| formula | symmetry | system | theory | remark | result |
|---|---|---|---|---|---|
| BaSrLaTaO6 | Cm | - | r2SCAN+D3(BJ) | - | maximum zone-centre vibrational frequency of the computational cell 785.7 cm^-1 |
| Ba2SnNbO6 | Fm-3m | - | DFT (r2SCAN) | - | N(E) within ~0.2 eV of E_F 0.173 states/eV per atom |
| La4Pt2Zn3Ag3 | Fmm2 | - | DFT (r2SCAN) | - | atomic volume 23.5 Å³/atom |
| In5SnBi2SbTe | P1 | - | DFT (PBEsol) | - | theoretical band gap E_g 0.00 eV |
| B4N2PAs | P3m1 | +1.5% [11-20]/[0001] shear strain | PET-MAD-S 1.6 (machine-learned potential) | - | energy relative to the unstrained structure 0.770 meV/atom; shear stress τ 1.976 GPa |
| Zn2InGa3O8 | R-3m | - | DFT (PBEsol) | - | static ε_r 11.8 |
| Mg2PtO4 | Pbam | - | DFT (PBEsol) | - | Debye temperature from elastic constants 495.5 K |
| CdHgZn3Te5 | Imm2 | - | PET-OMAD-S (machine-learned potential) | - | wavenumber of the lowest-lying optical phonon at the Brillouin zone centre (negative if imaginary) 24.59 cm^-1; average κ_L at 300 K 2.030 W/(m K); average lattice thermal conductivity of the isotopically pure crystal at 300 K 2.055 W/(m K) |
| Cu2GaIn3 | P-4m2 | - | MACE-MPA-0 (machine-learned potential) | - | bulk modulus B 56 GPa |
| Lu2SbTe | P4/mmm | - | PET-OMAD-S (machine-learned potential) | without LO-TO splitting | highest optical phonon frequency at Γ 137 cm^-1 |
| MoFe3Si2 | P4/mmm | uniaxially strained by +1.6% along [001], zero transverse strain | DFT (PBEsol) | - | N(E) within ~0.2 eV of E_F 0.622 states/eV per atom; energy relative to the unstrained structure 3.904 meV/atom; longitudinal stress in uniaxial tension (+) or compression (−) 6.527 GPa |
| Ta5Mo | Cmmm | - | DFT (PBEsol) | - | N(E) within ~0.2 eV of E_F 1.122 states/eV per atom; Voigt–Reuss–Hill shear modulus 67.83 GPa; Hill-averaged Young's modulus 184.4 GPa; ħω_p (directional average) 7.071 eV; (ρλ)_avg over directions 5.823 10⁻¹⁶ Ω m²; Hill-averaged Poisson ratio 0.359 |
| FePbF6 | Fm-3m | - | r2SCAN+rVV10 | - | atomic volume 17.8 Å³/atom |
| W3MoGeSi7 | P4mm | - | DFT (PBEsol) | - | N(E) within ~0.4 eV of E_F 0.128 states/eV per atom; Voigt–Reuss–Hill shear modulus 189.1 GPa; Hill-averaged Young's modulus 442.3 GPa; elastic stiffness c11 418.8 GPa; elastic stiffness c12 129.7 GPa; elastic stiffness c13 99.13 GPa |
| BaAu2 | P6/mmm | - | SCAN | - | ΔH_f -0.89 eV atom⁻¹ |
| YScIn2N4 | I-4m2 | - | DFT (PBEsol) | doubtful | one-third of the trace of the high-frequency dielectric tensor 9.717; n_∞ (orientational average) 3.117 |
| Al3InO4 | Amm2 | - | DFT (PBEsol) | doubtful: the cell and its end members may not have kept one structure | mixing energy relative to InO and AlO in the I4/mmm structure -21.05 meV/atom |
| Zn5Al2S8 | I-4m2 | - | DFT (PBEsol) | - | n_∞ (orientational average) 2.404; birefringence Δn (n_e − n_o) -0.003 |
| Ta2NbW3C4 | Pm | - | DFT (r2SCAN) | - | N(E) within ~0.4 eV of E_F 0.420 states/eV per atom; Voigt–Reuss–Hill shear modulus 141.7 GPa; Hill-averaged Young's modulus 370.1 GPa; maximum zone-centre vibrational frequency of the computational cell 672.4 cm^-1; mixing energy relative to TaNb2C2 and TaW2C2 in the R-3m structure -1.477 meV/atom; Hill-averaged Poisson ratio 0.306 |
| LiZrIrPb | F-43m | - | MS2 | - | theoretical band gap E_g 1.57 eV |
| Ba2Ag | Amm2 | - | DFT (r2SCAN) | - | ΔH_f -0.12 eV atom⁻¹ |
| CsYTlInI6 | R3 | - | PET-OMat-S (machine-learned potential) | - | bulk modulus B 9 GPa |
| Al5N3O3 | Pmm2 | - | LC-ωPBE | - | theoretical band gap E_g 10.53 eV |
| Cd5HgSe4Te2 | P3m1 | uniaxial [11-20] strain of +4.5% | DFT (PBEsol) | without LO-TO splitting | highest optical phonon frequency at Γ 188 cm^-1 |
| Sn3S2Se4 | P-3m1 | biaxially strained by +4.5% in the (0001) plane | r2SCAN+D3(BJ) | - | theoretical smallest direct gap 0.579 eV |
| TaWC | Cm | - | HISS | - | atomic volume 12.8 Å³/atom |
| Ba2Ga | I4/mmm | - | DFT (r2SCAN) | - | wavenumber of the lowest-lying optical phonon at the Brillouin zone centre (negative if imaginary) 58.28 cm^-1 |
| Be2Zn3CdSe4Te2 | P1 | - | hybrid DFT (HSE06) | - | atomic volume 23.6 Å³/atom |
| MgTaRu2 | Fm-3m | - | DFT (r2SCAN) | - | N(E) within ~0.2 eV of E_F 0.710 states/eV per atom; mean Fermi speed 4.267 10⁵ m/s; ħω_p (directional average) 5.016 eV; (ρλ)_avg over directions 9.401 10⁻¹⁶ Ω m² |
| Sr2IrPtIn4 | Amm2 | on the lattice of Sr2CoIrIn4 | r2SCAN+rVV10 | - | N(E) within ~0.2 eV of E_F 0.464 states/eV per atom |
| Na2YKI5Br | P1 | - | DFT (PBEsol) | - | electron band mass 2.06 mₑ |
| Au3CuAg2 | C2/m | uniaxially strained by +3% along [010], zero transverse strain | DFT (r2SCAN) | - | N(E) within ~0.2 eV of E_F 0.272 states/eV per atom; energy relative to the unstrained structure 6.455 meV/atom; longitudinal stress in uniaxial tension (+) or compression (−) 4.081 GPa |